Computed values

Compound & Space group & Case & Theory & Remark & Mean atomic volume [Å³/atom] \\
\hline
Mn2FeGe3 & Cmmm & - & hybrid DFT (HSE06) & doubtful & 17.2 \\
CsAgBr2I & I4/mmm & - & GAM & - & 39.3 \\
Zr4N4AtI3 & P-1 & - & PET-MAD-S 1.6+D3(BJ) (machine-learned potential) & - & 24.4 \\
SrMgAg2In2 & P-3m1 & biaxial ε∥ = +0.5%, (0001) plane & DFT-PBEsol & - & 24.2 \\